Computed values

At the r²SCAN level, an In atom (bonded to 6 O at 2.06 to 2.31 Å) in amorphous In2O3 (non-defective cell, melt-quench realization 3) (remark: such values missed their lab check, which had only other elements; a learned potential made the glass) shows a C_Q(¹¹⁵In) of 279 MHz and a η (EFG) of 0.63.
At the rev-vdW-DF2 level, the reaction AlF2* → AlF* + F* on Al/Co-terminated CoAl(110) (remark: this method missed its lab check) shows an activation energy (Ea) relative to the adsorbed reactant state of 0.66 eV.
At the r2SCAN with HSE06 band edges level, interstitial Ta in zinc-blende BP (F-43m) (remark: a lower state may be missing; spin-orbit coupling matters here, and is left out; less sure for a partly filled d or f shell) shows a trap level Et − Ev (+/0) of 1.22 eV, a trap depth Ec − Et (+/0) of 0.74 eV, a trap level Et − Ev (0/-) of 1.58 eV and a trap depth Ec − Et (0/-) of 0.38 eV.
At the r2SCAN on r2SCAN+rVV10 geometries level, a C atom (in C3H9HfNO; bonded to 3 H and C) of the adsorbed product of the step (O)2Hf(NEtMe)2* + H2O → (O)2Hf(NEtMe)(OH)* + HNEtMe (earlier: Hf(NEtMe)4 binds at O-H and loses NEtMe as HNEtMe, then the grafted group loses NEtMe as HNEtMe to another O-H) on hydroxylated monoclinic HfO2(-111) surface (2.3 terminal OH/nm², 2.3 bridging OH/nm²) (adsorption density 0.76 nm⁻²) (remark: the product may have lower forms) shows a ground-state q_Bader(C) of -0.05 e, a QTAIM charge of C in the presence of the core hole, including the hole's charge of -1.14 e and a ΔN_Bader of the adsorbate (core-hole state minus ground state, overestimates charge transfer) of 0.14.
At the transition-state theory on r2SCAN+rVV10 level, tetrakis(dimethylamido)hafnium adsorbed on a full inhibitor layer of trimethoxy(propyl)silane (bound by Si(nPr)(OMe)3 → SiC5H13O2* + CH2O* + ½ H2; 2.0 per nm²), less one molecule per cell, on W(110) (clean surface) (1.48 nm² supercell) (remark: not checked against measurements; the reference layer relaxed to a lower form; with estimated vibrations) shows an Arrhenius activation energy of molecular desorption at 250 °C of 2.05 eV, a log10 of the pre-exponential factor for molecular desorption in s⁻¹ at 250 °C of 23.7, a log10 of the first-order rate constant for molecular desorption in s⁻¹ at 150 °C of -0.7, a log10 of the first-order rate constant for molecular desorption in s⁻¹ at 250 °C of 3.9 and a log10 of the first-order rate constant for molecular desorption in s⁻¹ at 350 °C of 7.1.
At the scalar-relativistic ωB97M-V level, a pair of neutral Si and Cl atoms in vacuum (lowest-energy state found, zero impact parameter, as a function of c.m. collision energy) (remark: not checked against measurements) shows a distance of closest approach at 1 eV of 1.543 Å, a distance of closest approach at 3 eV of 1.488 Å, a distance of closest approach at 10 eV of 1.363 Å, a distance of closest approach at 30 eV of 1.180 Å, a distance of closest approach at 100 eV of 0.904 Å and a distance of closest approach at 300 eV of 0.636 Å.
According to TASK, oxygen vacancy near the a-SiO2/a-InGaZnO4 interface (model 2) (distance from interface 2 into the amorphous SiO2: 5.7 Å) (remark: one site in one model; shallow levels aren't counted) has a stable charge state at the VBM of amorphous InGaZnO4 of 2 e and a thermodynamically stable charge state for EF at the a-InGaZnO4 CBM of 0.00 e.
According to r2SCAN+rVV10, the etch reaction GaF3(s) + 2 HI(g) → GaFI2(g) + 2 HF(g) of GaF3(s) (R-3c) has an overall reaction energy per atom removed of 1.72 eV.
According to r2SCAN+rVV10, the reaction Al-O + HCl → Al-Cl + H-O of one molecule with one Al-O bond in a-Al2O3 (at a typical 1.83 Å bond making Al–O–Al angles of 98° and 107°, target Al bonded to 5 O, leaving O to 3 Al) (remark: this method missed its lab check on reaction energies; a learned potential made the glass; other bonds change too; the search is unsure in glasses with a metal; the molecule falls apart with no barrier; the attacked bond doesn't fully break) has a ΔrE relative to the infinitely separated molecule and glass, negative if exoergic of 3.58 eV.
At the rev-vdW-DF2 on r2SCAN+rVV10 geometries level, the reaction Mg-O + H2O → Mg-OH + H-O of one molecule with one Mg-O bond in a-MgSiO3 (at one 3.04 Å bond picked as typical, with the attacked Mg bonded to 5 O, and the leaving O to 2 Si at angles of 77° and 149° to the bond) (remark: the same calculation in r2SCAN+rVV10 missed its lab check on reaction energies; a learned potential made the glass; other bonds change too; the search is unsure in glasses with a metal; the attacked bond doesn't fully break; counted from a lower form of the glass) shows a ΔrE relative to the infinitely separated molecule and glass, negative if exoergic of 0.69 eV.
According to HSE06 on r2SCAN geometries, an O atom (bonded to 3 In and 1 Ga; 3.07 Å from the defect) at an O vacancy (charge 0; the missing O was bonded to 2 Ga and 1 Zn; nearest metals Zn at 1.5 Å, Ga at 1.6 Å, Ga at 2.3 Å, Ga at 2.5 Å and Ga at 3.4 Å) in a-In–Ga–Zn–O with cation ratio In:Ga:Zn = 2:1:1 (remark: such values missed their lab check; a learned potential made the glass) has a NQCC C_Q for ¹⁷O of 2.07 MHz.
At the r²SCAN level, V_O with added H near the a-Al2O3/a-InGaZnO4 interface (distance from interface 2 into the amorphous Al2O3: 0.4 Å) (remark: one site in one model; a metastable level in HSE06; the passivant doesn't stay bonded at the defect; includes a wider rearrangement of the stack; the same calculation in HSE06 missed its lab check) shows an Et − Ev (+2/+1), a-InGaZnO4 of 1.30 eV.